Simulation summary

With r2SCAN+rVV10, we obtain for Ag2Cl5Na (No. 63) a V/N of 25.1 Å³/atom. With r2SCAN, we obtain for Rb5ThO5 (C2/m) a plasma energy of 0.68 eV, an RMS Fermi velocity of 0.67 ×10⁵ m/s, a ρλ of 80.0 ×10⁻¹⁶ Ω m², a lowest plasma frequency ω_p of 0.31 eV, a maximum plasma energy ħω_p of 0.98 eV and a ρλ along the most favorable axis of 43.6 ×10⁻¹⁶ Ω m². Calculations on BiCoLa3 (No. 140) with r2SCAN+rVV10 yield a V/N of 29.8 Å³/atom. With r2SCAN + spin-orbit coupling, we obtain for Co2HgS4 (No. 227) a depth of the split-off band below the valence-band maximum of 0.13 eV, a SOC-induced valence-band spin splitting of 0.00 meV, a valence-band spin-splitting coefficient α of 0.00 eV Å, a CB spin splitting of 0.00 meV and a conduction-band spin-splitting constant α of 0.00 eV Å. With r2SCAN+rVV10, we obtain for BaAgTaS4 (P21/m) a principal component of the electric field gradient at the silver site of -9.06 ×10²¹ V/m², an Ag quadrupolar asymmetry parameter η_Q of 0.63, a principal component of the electric field gradient at the barium site of -7.60 ×10²¹ V/m², a Ba quadrupolar asymmetry parameter η_Q of 0.45, a Ba quadrupolar coupling magnitude of 43.4 MHz and a highest-frequency Ba NQR line of 22.4 MHz. With r2SCAN+rVV10, we obtain for Ag2AlScTe4 (No. 82) a silver 4d occupation number per atom of 9.9, a mean energy of the filled silver 4d states measured from the valence band edge of -3.32 eV, a scandium 3d occupation number per atom of 1.6, a mean energy of the filled scandium 3d states measured from the valence band edge of -1.46 eV, an aluminum 3p occupation number per atom of 1.8 and a tellurium 5s occupation number per atom of 1.7. With r2SCAN, we obtain for In5Mg2 (No. 15) a CIE 1976 lightness of 96, a CIELAB a* of 0.00, a CIELAB b* of 0.00 and a CIELAB chroma C* of 0.00. With r2SCAN, we obtain for S6Sn2TiV2 (No. 12) a magnitude of the spin contribution to the vanadium magnetic moment in the presence of SOC of 1.75 μB. Calculations on LaY3 (Cmmm) with r2SCAN yield a ρλ along the worst axis of 20.5 ×10⁻¹⁶ Ω m². Calculations on GaHfPdRu (No. 119) with r2SCAN yield a hafnium 5d occupation number per atom of 2.9, a Hf 5d-band center vs. E_F (occupied states) of -3.12 eV, a ruthenium 4d occupation number per atom of 7.5, a Ru 4d-band center vs. E_F (occupied states) of -2.26 eV, a palladium 4d occupation number per atom of 9.1 and a Pd 4d-band center vs. E_F (occupied states) of -4.20 eV. Calculations on ordered Sr0.5Ca0.5TiO3 (No. 63) with r2SCAN yield a c-axis electron effective mass of 0.56 m₀, an effective mass of electrons along the crystallographic b axis of 0.60 m₀ and an electron effective mass along a of 2.4 m₀. Calculations on Ru3Tc (No. 194) with r2SCAN yield a mean net atomic charge of Tc from Bader analysis of 0.37 e and a mean net atomic charge of Ru from Bader analysis of -0.12 e.